crystal; symmetry; case; theory; remark; result
rhombohedral LiNaSiB3; R-3m; -; r2SCAN+rVV10; -; "density ρ 1.93 g cm⁻³; E_compound − E_competing phases 69 meV atom⁻¹; atomization energy per atom 4.53 eV/atom"
tetragonal Ga7Cu2Co (111); P4/mnc; no spin; r2SCAN; -; work function φ 4.35 eV
triclinic Ta3PdBi12O27F; P1; -; HSE06; -; calculated bandgap 1.88 eV
LiBa2InTe3; Cmce; -; r2SCAN; -; volume 37.2 Å^3/atom
rhombohedral CaSrSeS; R3m; -; r2SCAN+rVV10; -; E_f -2.41 eV/atom
rhombohedral Sr6PbZrB6O18 (02-21); R-3; -; r2SCAN+rVV10; about 1.7 eV less on a face of like energy; "ionization potential (semilocal DFT) 5.29 eV; EA (semi-local DFT) 1.10 eV"
NiHf31O64; Cmm2; -; HSE06; -; calculated bandgap 2.92 eV
In3GaO6; Ia-3; -; r2SCAN; -; incompressibility 177 GPa